DFT results

| formula | case | theory | remark | result |
|---|---|---|---|---|
| amorphous Al2O3 with 7.2 OH per nm² | reaction O-H* + WOCl4 → O-WOCl3* + HCl, 1.11 nm² cell, gas at 10 Pa | transition-state theory on rev-vdW-DF2//r2SCAN+rVV10 | this method missed its lab check on sticking probabilities; a higher saddle may lie on the way; includes a surface proton's move; one patch of a glass that a learned potential made; other bonds change too; the slab has a lower form | log10 of the net rate per site in s⁻¹ at 150 °C, ignoring competing reactions 4.1; log10 of the net rate per site in s⁻¹ at 250 °C, ignoring competing reactions 4.1; log10 of the net rate per site in s⁻¹ at 350 °C, ignoring competing reactions 4.1; log10 of the net rate per site in s⁻¹ at 450 °C, ignoring competing reactions 4.0 |
| pristine W(110) | reaction Mo(CO)6 → Mo(CO)5* + CO* at a full inhibitor layer of pyrrole (bound by pyrrole → C4H4N* + ½ H2; 4.7 per nm²), 1.48 nm² periodic slab, gas held at 10 Pa | transition-state theory on r2SCAN+rVV10 | not checked against measurements; an unconfirmed saddle; the inhibitors move aside, over an unknown barrier; with estimated vibrations | log10 of the net rate per site in s⁻¹ at 150 °C, ignoring competing reactions -14.8; log10 of the net rate per site in s⁻¹ at 250 °C, ignoring competing reactions -12.5; log10 of the net rate per site in s⁻¹ at 350 °C, ignoring competing reactions -10.9 |
| SiOCH, modeled as methylated amorphous SiO₂ with 2.8 Si-CH₃ and 1.4 OH per nm² | reaction O-[C3H9Si]* + Si2Cl6 → O-Si(SiCl3)Cl2* + [C3H9Si]Cl at a full inhibitor layer of (dimethylamino)trimethylsilane (bound by SiMe3(NMe2) + H* → SiC3H9* + C2H7N; 0.7 per nm²), 1.45 nm² periodic slab, gas held at 10 Pa | transition-state theory on HSE06-D3(BJ)//r2SCAN+rVV10 | not checked against measurements; an unconfirmed saddle; one patch of a glass that a learned potential made; the slab may have a lower form; with estimated vibrations | log10 of the net rate per site in s⁻¹ at 250 °C, ignoring competing reactions -20.1; log10 of the net rate per site in s⁻¹ at 400 °C, ignoring competing reactions -16.0; log10 of the net rate per site in s⁻¹ at 550 °C, ignoring competing reactions -13.3 |
| amorphous HfO2 with 6.7 OH per nm² | reaction O-H* + HfCp2Cl2 → O-Hf(C5H5)Cl2* + CpH (HfCp2Cl2 = dichlorobis(cyclopentadienyl)hafnium) at a full inhibitor layer of aniline (bound by aniline + OH* → C6H6N* + H2O; 4.2 per nm²), 1.19 nm² cell, gas at 10 Pa | transition-state theory on ωB97M-V//r2SCAN+rVV10 | not checked against measurements; from a constrained structure, not a true saddle; one patch of a glass that a learned potential made; the final products' energy is unknown; with estimated vibrations | log10 of the net rate per site in s⁻¹ at 150 °C, ignoring competing reactions -59.4; log10 of the net rate per site in s⁻¹ at 250 °C, ignoring competing reactions -48.5; log10 of the net rate per site in s⁻¹ at 350 °C, ignoring competing reactions -41.1 |
| amorphous Si₃N₄ surface with 4.3 NH₂ nm⁻² and 4.3 NH nm⁻² | reaction N-H* + Hf(OtBu)4 → N-Hf(OtBu)3* + tBuOH (Hf(OtBu)4 = tetrakis(tert-butoxo)hafnium) at a full inhibitor layer of acetic acid (bound by AcOH + NH2* → C2H3O2* + NH3; 4.3 per nm²), less one molecule per cell,, 1.16 nm² periodic slab, gas held at 10 Pa | transition-state theory on r2SCAN+rVV10 | not checked against measurements; crowded by its periodic images; its edge-sharing tetrahedra may be unusually reactive; one patch of a glass that a learned potential made; the slab has a lower form; with estimated vibrations | log10 of the net rate per site in s⁻¹ at 150 °C, ignoring competing reactions -19.5; log10 of the net rate per site in s⁻¹ at 250 °C, ignoring competing reactions -17.3; log10 of the net rate per site in s⁻¹ at 350 °C, ignoring competing reactions -15.7 |
| pristine Ru(0001) | reaction [C6H6N]* + Ru(PhEt)(Et-chd) → [C6H6N]Ru(PhEt)* + Et-chd (Ru(PhEt)(Et-chd) = (1-ethyl-1,4-cyclohexadiene)(ethylbenzene)ruthenium) at a full inhibitor layer of aniline (bound by aniline → C6H6N* + ½ H2; 1.9 per nm²), 1.57 nm² periodic slab, gas held at 10 Pa | transition-state theory on r2SCAN+rVV10 | not checked against measurements; a spectator ligand has slipped on or left its metal; from a constrained structure, not a true saddle; the true top may be higher; with estimated vibrations | log10 of the net rate per site in s⁻¹ at 150 °C, ignoring competing reactions -5.0; log10 of the net rate per site in s⁻¹ at 250 °C, ignoring competing reactions -4.1; log10 of the net rate per site in s⁻¹ at 350 °C, ignoring competing reactions -3.4 |